Within r2SCAN with semicore states, a Zn atom (bonded to 4 O at 1.88 to 2.27 Å) in InGaZnO4 (amorphous, low density, 4.75 g/cm³) (non-defective cell, melt-quench realization 5) (remark: such values missed their lab check; a learned potential made the glass) is found to have a C_Q(⁶⁷Zn) of -31.6 MHz.